DFT results

γ-lithium tetrathiophosphate; DFT (r2SCAN) (remark: signs depend on the cell's orientation); lattice contribution to the linear electro-optic coefficient r42: 0.22 pm/V; lattice contribution to the linear electro-optic coefficient r51: 0.21 pm/V; lattice contribution to the linear electro-optic coefficient r13: 0.30 pm/V; lattice contribution to the linear electro-optic coefficient r23: 0.49 pm/V; lattice contribution to the linear electro-optic coefficient r33: -0.96 pm/V
KPO3NH3 (potassium hydrogen phosphoramidate) in P21/c, at 300 K; DFT (r2SCAN); cutoff frequency for 50% of the phonon heat transport in 100 nm grains: 60 cm-1; cutoff frequency for 90% of the phonon heat transport in 100 nm grains: 139 cm-1
CrSi2 (chromium disilicide) in Fddd; DFT (r2SCAN); vibrational free energy F_vib at T = 50 K: 61 meV per atom; vibrational free energy F_vib at T = 100 K: 60 meV per atom; vibrational free energy F_vib at T = 200 K: 54 meV per atom; vibrational free energy F_vib at T = 298 K: 40 meV per atom; vibrational free energy F_vib at T = 600 K: -40 meV per atom; vibrational free energy F_vib at T = 1000 K: -203 meV per atom
CdZnO2 in Cmc21; DFT (r2SCAN); frequency of the highest polar LO mode: 544 cm-1
Ca2BiF in P21/c, Bi 4f core level, reference: bismuth, in space group 166; DFT (r2SCAN); BE relative to the VBM: 155.80 eV; binding energy shift ΔEB: -1.20 eV; initial-state shift: -1.61 eV; final-state contribution to the CLS: 0.41 eV
CaAl2P2 in P63/mmc, at 300 K; DFT (r2SCAN); cutoff frequency for 50% of the phonon heat transport in 100 nm grains: 138 cm-1; cutoff frequency for 90% of the phonon heat transport in 100 nm grains: 230 cm-1
GdRuO4 in P-1, at 300 K; DFT (r2SCAN); frequency ω at which the normalized cumulative κL reaches 50%: 56 cm-1; frequency ω at which the normalized cumulative κL reaches 90%: 195 cm-1
BaAgTeF in P4/nmm, Ag 3d5/2 core level; hybrid DFT (HSE06); BE relative to the VBM: 365.88 eV
MgGa2S4 in R-3m, at 600 K; r2SCAN+rVV10; cutoff frequency for 50% of the phonon heat transport in 100 nm grains: 87 cm-1; cutoff frequency for 90% of the phonon heat transport in 100 nm grains: 141 cm-1
ThCr2Si2-type LaCo2Si2; DFT (r2SCAN); percent change in lattice parameter a per 1% change in volume: 0.24; percent c-axis strain at 1% volumetric strain: 0.52
LaMg2NbN4 in Pmn21, at 600 K; DFT (r2SCAN); cutoff frequency for 50% of the phonon heat transport in 100 nm grains: 64 cm-1; cutoff frequency for 90% of the phonon heat transport in 100 nm grains: 285 cm-1
Zn4CoO5 in P3m1; r2SCAN+U and PBEsol+U; square of the largest thickness-shear coupling factor k: 12.7 %; largest thin-film piezoelectric coefficient e31,f: 1.22 C/m2; energy harvesting figure of merit in the optimum orientation: 15.2 GPa
Ba2ZrTe2S2 in I4/mmm; r2SCAN+rVV10; mean onsite force constant of the barium atoms: 51 N/m; mean onsite force constant of the zirconium atoms: 148 N/m; mean onsite force constant of the tellurium atoms: 67 N/m; mean onsite force constant of the sulfur atoms: 106 N/m
TiNb3O6 in R-3, at 600 K; r2SCAN+U; lattice thermal conductivity (kL): 5.6 W/mK; kL (no isotope scattering): 5.6 W/mK; κL at 100 nm grain size: 3.7 W/mK; lattice thermal diffusivity: 1.9 mm²/s; ρc_v: 2.93 MJ/(m³ K); anharmonic linewidth/frequency (heat-capacity-weighted, %): 2.6
Ba4PdP2 in I-42d; r2SCAN and r2SCAN+rVV10; clamped-ion dielectric permittivity ε(∞): 11.1; ε_ion: 15.9; refractive index (RI): 3.33; birefringence Δn: 0.632; below-bandgap Fresnel reflectance: 0.290; high-frequency polarizability α∞: 42.1 Å³ per formula unit
PbMnO(BO3) in Pnma, at 600 K; r2SCAN+U; frequency ω at which the normalized cumulative κL reaches 50%: 43 cm-1; frequency ω at which the normalized cumulative κL reaches 90%: 282 cm-1